First-principles data

At the r2SCAN level, Li3PtPd8 (R-3m) shows a DOS near EF (about ±0.4 eV) of 0.634 states/eV per atom, an isotropic shear modulus μ (Hill approximation) of 39.16 GPa, a VRH Young's modulus of 105.8 GPa, a C11 of 179.7 GPa, a C12 of 79.99 GPa and a C13 of 77.71 GPa. According to r2SCAN, Ti3C2As (P63/mmc) (-2% biaxial strain in the (10-10) plane) has a DOS near EF (about ±0.4 eV) of 0.381 states/eV per atom, an E_strained − E_unstrained of 9.529 meV/atom and an avg. in-plane stress (+ = tension) of -7.128 GPa. At the AM05 level, Zr2Ti4TaMoGe4 (I4mm) shows a DOS near EF (about ±0.4 eV) of 0.716 states/eV per atom. At the r2SCAN level, CaCoIn (Pnma) (remark: doubtful: a missing or small moment may come from starting with too little spin, or none) shows a DOS near EF (about ±0.4 eV) of 0.991 states/eV per atom, an isotropic shear modulus μ (Hill approximation) of 25.08 GPa and a VRH Young's modulus of 66.86 GPa. According to PBEsol, Cr13CoIr2 (P4/mmm) (remark: doubtful) has a DOS near EF (about ±0.4 eV) of 0.962 states/eV per atom, a spin polarization P close to the Fermi level of 21.62 %, an isotropic shear modulus μ (Hill approximation) of 126.6 GPa, a VRH Young's modulus of 322.8 GPa, a C11 of 380.1 GPa and a C12 of 178.3 GPa. According to HSE12s, Mn2Ni3Ge (P63/mmc) has a DOS near EF (about ±0.4 eV) of 0.343 states/eV per atom, a spin polarization P close to the Fermi level of -48.94 % and a largest atomic spin magnetic moment of 4.551 Bohr magnetons. At the HSE06 level, Hf10PdPt (C2/m) (on the lattice of Ti10PdPt) shows a DOS near EF (about ±0.4 eV) of 0.606 states/eV per atom. According to PBEsol, Cr4VSe8 (P-3m1) has a DOS near EF (about ±0.4 eV) of 0.607 states/eV per atom, a spin polarization P close to the Fermi level of 68.17 % and a largest atomic spin magnetic moment of 2.616 Bohr magnetons.